First-principles data

Crystal	Space group	Case	Theory	a [Å]	c-axis length [Å]	ρ [g/cm3]	Average nearest-neighbor distance ⟨dNN⟩ [Å]	Shortest Ti–neighbor distance in the first coordination shell [Å]	Maximum first-shell bond length around titanium [Å]
tetragonal Pt7 Ti1	I4/mmm	+1% equibiaxial strain in (001)	r²SCAN	3.973	15.56	19.12	2.743	2.728	2.809